Simulation summary

When a (100)-oriented surface of Al5Ni2Nb (space group No. 139) (d_slab = 9.8 Å) is calculated with DFT (PBEsol) (remark: doubtful), the density of states within about 0.2 eV of the Fermi level is 0.365 states/eV per atom.
When a (110)-oriented surface of Cu4PdPt4 (space group No. 139) (d_slab = 11.3 Å) is calculated with DFT (PBEsol), the density of states within about 0.2 eV of the Fermi level is 0.903 states/eV per atom.
When a (10-10)-oriented surface of Ga3Pd2Ca3Ge (space group No. 189) (d_slab = 18.8 Å) is calculated with DFT (PBEsol), the density of states within about 0.2 eV of the Fermi level is 0.382 states/eV per atom.
We ran HSEsol on a (101) thin film of AgTi (≈14 Å thick, Ag → Cd substitution at the outermost Ag sites) and found that its density of states within about 0.2 eV of the Fermi level is 0.372 states/eV per atom.
When a (001)-oriented surface of RhCa3Sr (space group No. 2) (d_slab = 14.1 Å) is calculated with r2SCAN meta-GGA, the density of states within about 0.2 eV of the Fermi level is 0.631 states/eV per atom.
We ran DFT (PBEsol) on Hf4ScN4 (space group No. 87) and found that its density of states within about 0.2 eV of the Fermi level is 0.332 states/eV per atom, its shear modulus (Hill average) is 141.9 GPa, its Young's modulus (Hill average) is 351.3 GPa, its elastic constant C11 is 401.4 GPa, its elastic constant C12 is 131.2 GPa and its elastic constant C13 is 111.0 GPa.
We ran r²SCAN+D3(BJ)-ATM on a (110)-oriented surface of Sn4Au2Pd (space group No. 12) (d_slab = 3.9 Å) (remark: doubtful) and found that its density of states within about 0.2 eV of the Fermi level is 0.503 states/eV per atom.
We ran HISS on the (110) surface of La2O (space group P4/mmm) (12.8 Å film) and found that its density of states within about 0.2 eV of the Fermi level is 0.686 states/eV per atom.
We ran r²SCAN+SOC on a (10-10)-oriented surface of VHf6As2 (space group No. 189) (d_slab = 6.4 Å) and found that its density of states within about 0.2 eV of the Fermi level is 1.312 states/eV per atom.
We ran DFT (PBEsol) on Ru3Nb2Y (space group No. 123) and found that its density of states within about 0.2 eV of the Fermi level is 0.900 states/eV per atom, its shear modulus (Hill average) is 60.67 GPa, its Young's modulus (Hill average) is 162.3 GPa, its elastic constant C11 is 295.1 GPa, its elastic constant C12 is 118.6 GPa and its elastic constant C13 is 126.9 GPa.
We ran r2SCAN meta-GGA on Cu3Pt3Co (space group No. 160) and found that its density of states within about 0.2 eV of the Fermi level is 0.730 states/eV per atom, its spin polarisation near the Fermi level is -15.43 % and its largest spin moment on one atom is 2.035 μB.
When a (10-10)-oriented surface of Zn3Pd2PtZr3 (space group No. 189) (d_slab = 12.3 Å) is calculated with r2SCAN meta-GGA, the density of states within about 0.2 eV of the Fermi level is 0.707 states/eV per atom.